First-principles data

formula, functional, remark, result
gaseous SiH3, ωB97X-D3(BJ), -, dipole moment 0.01 D
gas-phase reaction MoF4 + NH3 → MoF3(NH2) + HF, ωB97M-V//PBE0-D3(BJ), not checked against measurements; the saddle lies below the separated products; the barrier from the reactants' complex may be much higher, "activation enthalpy at 298 K (one step, from separated reactants) 20.7 kJ/mol; Gibbs energy of activation at 298 K and 1 bar (one step, from separated reactants) 60 kJ/mol; Gibbs energy of activation at 500 K and 1 bar (one step, from separated reactants) 88 kJ/mol; Gibbs energy of activation at 700 K and 1 bar (one step, from separated reactants) 115 kJ/mol"